First-principles data

a free-standing (101) film of 8 cation layers cut from polar orthorhombic (Pca21) HfO2, polar axis c, at -1.5% biaxial strain, bare by r2SCAN+rVV10 (remark: this method missed its lab check; it may have no barrier to the lower form; only metastable) -> expansion (+) or contraction (−) of the 1–2 cation layer spacing relative to bulk (numbering starts at the face the polarization points toward) 0.2 %, expansion (+) or contraction (−) of the 2–3 cation layer spacing relative to bulk (numbering starts at the face the polarization points toward) -4.3 %, expansion (+) or contraction (−) of the 3–4 cation layer spacing relative to bulk (numbering starts at the face the polarization points toward) -2.9 %, expansion (+) or contraction (−) of the 4–5 cation layer spacing relative to bulk (numbering starts at the face the polarization points toward) 3.2 %, expansion (+) or contraction (−) of the 5–6 cation layer spacing relative to bulk (numbering starts at the face the polarization points toward) 3.3 %, expansion (+) or contraction (−) of the 6–7 cation layer spacing relative to bulk (numbering starts at the face the polarization points toward) 6.1 %
freestanding SnO2 thin film with (001) surfaces and 4 cation layers derived from the orthorhombic α-PbO2-type structure (Pbcn), 4.7 x 5.7 x 5.2 Å reference cell for hkl, uncovered surfaces by r2SCAN+rVV10 (remark: this method missed its lab check; it may have no barrier to the lower form; only metastable) -> surface relaxation of the metal-layer spacing d_1,2 compared with the bulk crystal (first layer outermost, mean of both surfaces) -0.6 %, surface relaxation of the metal-layer spacing d_2,3 compared with the bulk crystal (first layer outermost, mean of both surfaces) 1.0 %
unsupported (001) nanosheet comprising 7 cationic layers of orthorhombic Pca21-ZrO2, polar axis along c, clean surfaces, labeled by the as-cut polarization by r2SCAN+rVV10 (remark: this method missed its lab check; the film left that phase as it relaxed, and what it became depends on the search) -> expansion (+) or contraction (−) of the 1–2 cation layer spacing relative to bulk (numbering starts at the face the polarization points toward) 4.7 %, expansion (+) or contraction (−) of the 3–4 cation layer spacing relative to bulk (numbering starts at the face the polarization points toward) 3.7 %, expansion (+) or contraction (−) of the 4–5 cation layer spacing relative to bulk (numbering starts at the face the polarization points toward) 3.7 %
a free-standing (11-20) film of 4 cation layers cut from α (corundum, R-3c) Ga2O3, indexed on a 5.0 × 5.0 × 13.4 Å cell, bare by r2SCAN+rVV10 (remark: this method missed its lab check) -> surface relaxation of the metal-layer spacing d_1,2 compared with the bulk crystal (first layer outermost, mean of both surfaces) 3.5 %, surface relaxation of the metal-layer spacing d_2,3 compared with the bulk crystal (first layer outermost, mean of both surfaces) 0.5 %
unsupported (001) nanosheet comprising 6 cationic layers of orthorhombic Pca21-Hf0.5Zr0.5O2, slab with 1 H2O taken up per side in a 26 Å² cell, c as the polar axis, Hf planes alternating with Zr planes, positive/negative faces defined as cut by r2SCAN+rVV10 (remark: not checked against measurements; the film left that phase as it relaxed, and what it became depends on the search) -> expansion (+) or contraction (−) of the 1–2 cation layer spacing relative to bulk (numbering starts at the face the polarization points toward) 3.7 %, expansion (+) or contraction (−) of the 2–3 cation layer spacing relative to bulk (numbering starts at the face the polarization points toward) 4.2 %, expansion (+) or contraction (−) of the 4–5 cation layer spacing relative to bulk (numbering starts at the face the polarization points toward) 4.2 %, expansion (+) or contraction (−) of the 5–6 cation layer spacing relative to bulk (numbering starts at the face the polarization points toward) 2.8 %